Simulation summary

- low-density amorphous InGaZnO4 (4.75 g/cm³), In atom (neighbours O at 2.05, 2.15 and 2.18 Å; nearest metal Zn at 2.98 Å; 2.11 Å from the defect) with the most spin in its sphere at an O vacancy holding one H (charge 0; as H on metal; the missing O was bonded to 2 In and 1 Zn; nearest metals In at 2.1 Å, Zn at 2.5 Å, In at 2.5 Å, Zn at 2.6 Å and Zn at 3.7 Å): LAK on r2SCAN geometries (remark: not checked against measurements; a learned potential made the glass; the isotropic part lacks core polarization; this form is never the stable one in HSE06) Fermi contact term for ¹¹⁵In 7622 MHz, smallest-magnitude principal value of the ¹¹⁵In hyperfine tensor 7520 MHz, ¹¹⁵In hyperfine interaction along the principal axis of second-strongest coupling 7523 MHz, largest-magnitude principal value of the ¹¹⁵In hyperfine tensor 7825 MHz
- amorphous In-Ga-O with In:Ga = 1:5, In atom (neighbours O at 2.04, 2.09, 2.11, 2.13 and 2.24 Å; nearest metal Ga at 2.90 Å; 3.34 Å from the defect) at an O vacancy with one H 3.9 Å away (charge 0; as H on metal; the missing O was bonded to 1 In and 2 Ga; the metals nearest to the vacant site are Ga at 1.8 Å, In at 1.8 Å, Ga at 2.3 Å, In at 3.3 Å and Ga at 3.5 Å): HSE06 on r2SCAN geometries (remark: not checked against measurements; a learned potential made the glass; this method's Ga and In couplings were 30 to 70% too small in two measured radicals; the isotropic part lacks core polarization; this form is never the stable one in HSE06) Fermi contact term for ¹¹⁵In -39.0 MHz, smallest-magnitude principal value of the ¹¹⁵In hyperfine tensor -37.5 MHz, ¹¹⁵In hyperfine interaction along the principal axis of second-strongest coupling -39.1 MHz, largest-magnitude principal value of the ¹¹⁵In hyperfine tensor -40.3 MHz